First-principles data

Calculations on anatase TiO2 (stress-free, space group I41/amd, the ideal anatase cell's axes a ≤ b, single domain at 0 K and fixed strain) with GGA-PBEsol (remark: the same calculation in r2SCAN+rVV10 missed its lab check) yield a static permittivity along a of 63.1, a static permittivity along b of 63.1 and a static permittivity along c of 29.6.

With r2SCAN+rVV10 with its own Born charges and ε∞, we obtain for rutile TiO2 with 1 N for O and 1 interstitial H in 8 formula units (lowest arrangement found, stress-free, space group Cm, the ideal rutile cell's axes a ≤ b, single domain at 0 K and fixed strain) (remark: this method missed its lab check; a very soft mode makes the permittivity uncertain along one axis; undoped rutile TiO2 comes out much too soft) a static permittivity along a of 138, a static permittivity along b of 173 and a static permittivity along c of 279.

With GGA-PBEsol, we obtain for rocksalt SrO (stress-free, space group Fm-3m, pseudocubic axes a ≤ b ≤ c, single domain at 0 K and fixed strain) (remark: this method missed its lab check) a static permittivity along a of 19.7, a static permittivity along b of 19.7 and a static permittivity along c of 19.7.

With r2SCAN+rVV10 with its own Born charges and ε∞, we obtain for perovskite LaAlO3 ((111) film at -2% biaxial strain, space group C2/m, pseudocubic axes a ≤ b ≤ c, single domain at 0 K and fixed strain) (remark: not checked against measurements; its symmetry isn't settled) a static permittivity along a of 22.7, a static permittivity along b of 22.7 and a static permittivity along c of 22.7.

With DFT-LDA, we obtain for perovskite YAlO3 (stress-free, space group Pnma, pseudocubic axes a ≤ b ≤ c, single domain at 0 K and fixed strain) a static permittivity along a of 15.8, a static permittivity along b of 16.3 and a static permittivity along c of 16.3.

With r2SCAN+rVV10 with its own Born charges and ε∞, we obtain for rutile TiO₂ with 1 Ti replaced by Y and 1 by P in a supercell of 8 formula units (most stable configuration found, fully relaxed cell, P1 symmetry, parent rutile axes a ≤ b, monodomain response at 0 K and fixed strain) (remark: this method missed its lab check; the cell is polar, so this may be a frozen ferroelectric's response; undoped rutile TiO2 comes out much too soft) a static permittivity along a of 42.2, a static permittivity along b of 48.4 and a static permittivity along c of 38.9.

Calculations on perovskite-structured KNbO₃ (R3m, relaxed at zero stress, pseudocubic axes a ≤ b ≤ c, monodomain, mechanically clamped response at 0 K) with GGA-PBEsol (remark: the same calculation in r2SCAN+rVV10 missed its lab check; the cell is polar, so this may be a frozen ferroelectric's response; one mode may be slightly unstable) yield a static permittivity along a of 45.0, a static permittivity along b of 45.7 and a static permittivity along c of 45.7.

Calculations on Sr₄Ti₃O₁₀ in the Ruddlesden-Popper structure (stress-free, space group Cmce, the ideal Ruddlesden-Popper cell's axes a ≤ b, single domain at 0 K and fixed strain) with r2SCAN+rVV10 with PBEsol's Born charges and ε∞ (remark: this method missed its lab check; functionals disagree over twofold along one direction; the soft mode is very sensitive to the pseudopotentials; its symmetry isn't settled) yield a static permittivity along a of 259, a static permittivity along b of 259 and a static permittivity along c of 37.8.

Calculations on rutile TiO₂ with 1 Ti replaced by Nd and 1 by Ta in a supercell of 8 formula units (most stable configuration found, fully relaxed cell, P1 symmetry, parent rutile axes a ≤ b, monodomain response at 0 K and fixed strain) with r2SCAN+rVV10 with its own Born charges and ε∞ (remark: this method missed its lab check; functionals give different forms of the rutile cell; functionals disagree over twofold along one direction; the cell is polar, so this may be a frozen ferroelectric's response; undoped rutile TiO2 comes out much too soft) yield a static permittivity along a of 53.5, a static permittivity along b of 69.5 and a static permittivity along c of 80.8.

Calculations on rocksalt CaO (stress-free, space group Fm-3m, pseudocubic axes a ≤ b ≤ c, single domain at 0 K and fixed strain) with r2SCAN+rVV10 with its own Born charges and ε∞ yield a static permittivity along a of 13.4, a static permittivity along b of 13.4 and a static permittivity along c of 13.4.